formula	system	method	remark	result
substitutional tantalum impurity on a host site 3.9 Å below the stepped (10$\bar{1}$5) face of ruthenium	-	RPBE on rescaled rev-vdW-DF2 geometries	the same calculation in rev-vdW-DF2 missed its lab check on pure metals	substitutional energy of Ta at the Ru site (μ_Ta and μ_Ru from the pure solids) -0.88 eV
Si-terminated PtSi(011) with one Si atom in the surface plane replaced by Mo	axes b < a < c, Mo relaxes off the site	RPBE on rescaled rev-vdW-DF2 geometries	the same calculation in rev-vdW-DF2 missed its lab check on pure metals	substitutional energy of Mo at the Si site (μ_Mo and μ_Si from the pure solids) 2.66 eV; E$_{seg}$ (vs. equivalent site 5.1 Å deep, negative when this site is preferred) -0.37 eV
H in place of one Si atom in the top plane of the Co/Si-terminated CoSi(100) surface	H sits at the side of the vacancy, whose formation is included	BEEF-vdW on rescaled rev-vdW-DF2 geometries	the same calculation in rev-vdW-DF2 missed its lab check on pure metals; the clean slab may be magnetic; run without spin, though it may be magnetic	substitution energy (H taken from gaseous ½ H2, Si returned to solid Si) 1.72 eV
Ge substituting for one Cu atom at a depth of 3.7 Å in Cu(110)	-	RPBE on rescaled rev-vdW-DF2 geometries	the same calculation in rev-vdW-DF2 missed its lab check on pure metals	substitutional energy of Ge at the Cu site (μ_Ge and μ_Cu from the pure solids) 0.06 eV